Simulation summary

PBE gives YZrS2 (space group R-3m) (pressure: 9 GPa) a volume of 18.1 Å3/atom. r2SCAN predicts that ordered Al1.5Ga0.5O3 (space group Cm) (ε_biax = -4.5% in the (010) plane, all other strains zero) has a strain energy per atom of 65.80 meV atom⁻¹ and a mean biaxial stress (tension positive) of -26.37 GPa.